Computed values

rev-vdW-DF2 run on N2(ads) → 2 N(ads) on Mo(110) with 10.7 preadsorbed O atoms per nm², in-plane cell area 1.12 nm² (remark: not checked against measurements; the layer rearranges into a higher form than its reference, and a lower one may exist; the layer has a lower arrangement that the search missed) finished: reaction energy for separately adsorbed reactants and products = -2.53 eV
r2SCAN+rVV10 run on amorphous Si42C10O64 cell representing H-free SiOC with 9 at.% C, reaction Si-O + H2 → Si-H + H-O of one molecule with one Si-O bond, site-averaged over 3 representative bonds (remark: this method missed its lab check on reaction energies; the glass is a bond-switching model; at some sites the attacked bond doesn't fully break) finished: ΔE_r with respect to the isolated gas molecule and the empty glass host (exothermic if < 0) = 1.59 eV